Computed values

LiTlPuCl5 (space group C2/c) by r2SCAN+rVV10 -> calculated minimum direct band gap 1.06 eV, calculated SOC-corrected band gap 0.94 eV
LaNpCl6 (space group P-6) by hybrid DFT (HSE06) -> calculated minimum direct band gap 3.92 eV
EuVO4 (space group I4_1/a) by hybrid DFT (HSE06) -> calculated minimum direct band gap 2.98 eV
orthorhombic LaYO3 (space group Pnma) by hybrid DFT (HSE06) -> calculated minimum direct band gap 6.33 eV, calculated SOC-corrected band gap 6.31 eV
Rb2HgPdCl6 (space group I4/mmm) by hybrid DFT (HSE06) -> calculated minimum direct band gap 2.16 eV, calculated SOC-corrected band gap 1.87 eV, calculated minimum direct band gap with spin-orbit coupling 2.17 eV
KZnMnBr5 (space group C2/c) by r2SCAN+U+rVV10 -> calculated minimum direct band gap 3.81 eV
SrCrSn(PO4)3 (space group R-3) by r2SCAN+U -> calculated minimum direct band gap 3.85 eV, calculated SOC-corrected band gap 3.82 eV
Li10N3Br (space group P-6m2) by hybrid DFT (HSE06) -> calculated minimum direct band gap 2.80 eV, calculated SOC-corrected band gap 2.48 eV